Crystal  Symmetry  Method  Average volume per atom [Å³/atom]
In2 N6 Sc3 Y1  No. 10  HSE06 hybrid DFT  12.2